compound	symmetry	functional	mean imaginary dielectric constant ε₂ due to interband transitions at wavelengths of 800 to 2500 nm
ThRu2Ge2	I4/mmm	r2SCAN	14
Ba2Ag4Sb3As	P-4m2	r²SCAN+rVV10	17